DFT results

Compound & Symmetry & System & Method & Theoretical energy band gap [eV] & experiment \\
\hline
monoclinic S & P2_1/c, monoclinic & +2% biaxial (010) strain at constant perpendicular cell length & GW (G₀W₀@PBEsol) & 3.63 & unstrained S (Fddd): band gap 2.5 eV \\